DFT results

Task: estimate the r²SCAN+U result for knebelite (FeMnSiO4).
Answer: shear modulus 51 GPa and Young's modulus 135 GPa

Task: estimate the r²SCAN+rVV10 result for lithium dihydrogen phosphate (LiH2PO4) (#33).
Answer: net moment 0.00 μB/atom

Q: What does r²SCAN's bands fitted to HSE06's (with spin-orbit coupling) give for In2CdSiAs4 (#121)?
A: The band gap of the bands used, in HSE06 with spin-orbit coupling is 1.14 eV.

Task: estimate the HSE06 result for Ga4GeS4 (#205).
Answer: calculated least direct gap 2.87 eV

Q: What does r²SCAN, with independent particles give for Zn3CoSc4 (#229) (gap: HSE06, wavelength: 193, period: 100, width: 30, height: 150)?
A: The film's refractive index n at 193 nm is 1.78 and the film's extinction coefficient k at 193 nm is 2.28.

Q: What does PBEsol give for Sn3Mg (#221)?
A: The net moment is 0.00 μB/atom.

Task: estimate the r²SCAN result for Co3DySi2 (#74).
Answer: shear modulus 119 GPa and Young's modulus 294 GPa

Q: What does r²SCAN give for Sc5AsSe5 (#12)?
A: The energy of formation is -1.89 eV/atom.

Q: What does r²SCAN give for AgPtBa6 (#5)?
A: The bulk modulus is 10 GPa.

Task: estimate the r²SCAN result for AlZnAsS (#160).
Answer: lattice thermal conductivity along a at 300 K by the Boltzmann equation in r2SCAN 17.50 W/(m K), lattice thermal conductivity along b at 300 K by the Boltzmann equation in r2SCAN 17.50 W/(m K), lattice thermal conductivity along c at 300 K by the Boltzmann equation in r2SCAN 17.58 W/(m K), free path beyond which half of the heat is carried at 300 K by the Boltzmann equation in r2SCAN 180.8 nm, mean lattice thermal conductivity with one isotope of each element at 300 K by the Boltzmann equation in r2SCAN 18.08 W/(m K) and share of the heat-carrying phonons' scattering that is by four-phonon collisions at 300 K by the Boltzmann equation in r2SCAN 11.5 %

Q: What does r²SCAN give for lutetium scandate (LuScO3) (#185)?
A: The density is 6.89 g/cm³, the energy above competing phases is 45 meV/atom and the cohesive energy is 7.19 eV/atom.

Q: What does r²SCAN+rVV10 give for InZr2S4 (P2/m)?
A: The energy of formation is -1.51 eV/atom.

Task: estimate the r²SCAN result for a (102)-oriented Cr2CeSi2C surface (#123).
Answer: surface energy 1.67 J/m2

Task: estimate the r²SCAN result for a (331)-oriented fcc lanthanum surface.
Answer: surface energy 0.80 J/m2

Q: What does HSE06 give for RbNdTe4 (P4/nbm) (remark: 4f levels left out)?
A: The calculated least direct gap is 1.61 eV.

Task: estimate the AMSET without the carriers' screening of phonons (r²SCAN's bands fitted to HSE06's, with spin-orbit coupling) result for wurtzite-stannite HgCu2SiS4.
Answer: mobility of electrons at 600 K by AMSET 59 cm²/(V s), peak power factor with electrons at 600 K by AMSET 4.1 μW/(cm K²), Seebeck coefficient with 10¹⁹ electrons per cm³ at 600 K by AMSET -216 μV/K, peak figure of merit with electrons at 600 K for an assumed lattice 0.21, mobility of electrons at 600 K by AMSET along the second-best axis 61 cm²/(V s) and rate at which polar phonons scatter electrons in the pure crystal at 600 K 102.4 per ps

Q: What does r²SCAN give for aluminum tantalate (AlTaO4) (#12)?
A: The bulk modulus is 202 GPa.

Task: estimate the HSE06 result for InSe2 (#12).
Answer: calculated least direct gap 1.19 eV

Q: What does r²SCAN give for Ni4ZrMg (#216)?
A: The energy of formation is -0.38 eV/atom.

Q: What does strained cells' stresses (r²SCAN+rVV10) give for InAsSe (#62)?
A: The longitudinal modulus, as AMSET was given it is 41 GPa.

Task: estimate the HSE06 result for Cu2GeTeS2 (#44).
Answer: net moment 0.00 μB/atom

Q: What does r²SCAN give for Au6CuMg5 (#71)?
A: The density is 11.18 g/cm³, the energy above competing phases is 12 meV/atom, the cohesive energy is 3.26 eV/atom and the states at Fermi level is 0.27 per eV per atom.

Q: What does r²SCAN give for InAu2Ca (#194)?
A: The shear modulus is 30 GPa and the Young's modulus is 80 GPa.

Task: estimate the HSE06 result for sulvanite-type copper niobium sulfide.
Answer: net moment 0.00 μB/atom